Calculated properties

HoOBr (space group P4/nmm)
functional: r2SCAN+rVV10
calculated density: 7.31 g/cm³
energy above the lowest-energy combination of other phases: -113 meV per atom

Bi₄Co₃MnO₁₂ (space group #1)
functional: r2SCAN
calculated density: 8.13 g/cm³
energy above the lowest-energy combination of other phases: 87 meV per atom
cohesive energy of the solid: 4.37 eV per atom
density of states at the Fermi energy: 0.12 per eV per atom